| crystal | space group | functional | electron band mass [m₀] |
|---|---|---|---|
| BaPtCl6 | R-3m | r2SCAN+rVV10 | 0.71 |
| Ac$_{2}$NI$_{2}$Cl | Ibam, orthorhombic | r2SCAN+rVV10 | 0.50 |
| MgGe$_{2}$VO$_{6}$ | P2$_{1}$/c, monoclinic | r2SCAN+U | 0.46 |
| alpha-iron tetraphosphide | - | r2SCAN | 0.81 |
| iron thiophosphate | C2/m, monoclinic | r2SCAN+rVV10 | 14.00 |
| K4AsBr | I41/amd | r2SCAN+rVV10 | 0.23 |
| K$_{8}$H$_{3}$Cl$_{4}$F | R$\bar{3}$m, rhombohedral | r2SCAN+rVV10 | 0.63 |
| K$_{2}$ZrTe$_{3}$ | P2$_{1}$/c, monoclinic | r2SCAN+rVV10 | 0.45 |